DFT results

crystal	case	theory	remark	result
Ta_Al at the Σ3 (111)[1-10] STGB in CsCl-type IrAl	Γ = 1/0.62 atoms/nm²	GGA-PBEsol	not checked against measurements	segregation energy from a substitutional site in bulk IrAl (negative if bound) (most stable site) -2.18 eV
Cu on the Ir site at the coincidence interface between IrAl(110) and Ta-terminated TaN(0001) in the WC structure	substitution at the most open Ir site, coverage one solute per 1.14 nm², 9 and 16 surface cells matched, relative rotation 5.9°, TaN strained -0.4% and -4.2%	r2SCAN meta-GGA	not checked against measurements; an idealized interface, with no sites tried inside the TaN	segregation energy from a substitutional site in bulk IrAl (negative if bound) 0.62 eV